First-principles data

| Formula | Space group | Case | Theory | Remark | Result |
|---|---|---|---|---|---|
| intermetallic VNb4 | No. 12 | - | HSEsol | doubtful: it relaxed to a cell whose proportions differ from the given one's by over 8% | average DOS within approximately ±0.2 eV of the Fermi level 1.048 states/eV per atom |
| MgLa2TiO6 | C2/m | - | r2SCAN+D3(BJ)-ATM | - | formation energy -3.61 eV/atom |
| Hf3TiO8 | P-43m | - | MS2 | - | theoretical min. direct gap 3.933 eV |
| InAgSeTe | No. 160 | - | HSE06 | doubtful | theoretical bandgap energy 0.27 eV |
| V2Ba2Se2OF2 | No. 139 | +1.5% uniaxial strain along [100] | r²SCAN | not the ground state; without LO-TO splitting | highest optical phonon frequency at Γ 367 cm⁻¹ |
| GaHg2CuSe3S | No. 8 | - | PET-OMat-S (machine-learned potential) | - | bulk modulus K 51 GPa |
| intermetallic TaRhPtPd | No. 119 | - | r²SCAN | - | average DOS within approximately ±0.2 eV of the Fermi level 0.547 states/eV per atom; Fermi velocity averaged over the Fermi surface 4.189 10⁵ m/s; polarization-averaged intraband plasma energy 4.812 eV; ħω_p,ab 4.626 eV; bare c-axis plasma frequency ω_p,c 5.164 eV; mean ρ_0 × λ over crystal directions 11.93 10⁻¹⁶ Ω m² |
| intermetallic NbPd2Sn | No. 225 | - | PBEsol | doubtful: the cell is unstable against strain in DFT | c11 163.5 GPa; c12 194.7 GPa; c44 80.83 GPa |
| gallium vanadium oxide (GaVO4) | No. 82 | - | PBEsol | - | lowest ω_opt(Γ) (< 0 if imaginary) 65.02 cm⁻¹; one-third of the trace of the high-frequency dielectric tensor 2.857; polarization-averaged long-wavelength refractive index 1.690; birefringence Δn (n_e − n_o) 0.009 |
| B-Ta2O5 | C2/c | -1% biaxial strain in the (001) plane | r2SCAN+SOC | - | ΔE vs. the undeformed cell 2.225 meV/atom; ⟨σ_∥⟩ (tension positive) -3.007 GPa |
| In4AsPSb2 | No. 8 | - | SevenNet-l3i5 (machine-learned potential) | - | average volume per atom 32.1 Å^3/atom |
| magnesium cadmium sulfide (MgCd2S3) | No. 119 | - | TASK | - | theoretical bandgap energy 3.31 eV |
| scandium selenide (Sc2Se) | No. 139 | - | PBEsol | - | lowest ω_opt(Γ) (< 0 if imaginary) 117.5 cm⁻¹ |
| Al3NAs2 | No. 119 | -0.75% uniaxial strain along [110] | mBEEF | - | ΔE vs. the undeformed cell 0.420 meV/atom; axial stress under uniaxial loading (tensile positive) -0.977 GPa |
| iron aluminum silicide (FeAl2Si) | No. 194 | - | RPA@r2SCAN | - | formation energy -0.28 eV/atom |
| zirconium oxide (Zr2O) | No. 58 | - | HSE06 | - | theoretical bandgap energy 0.00 eV |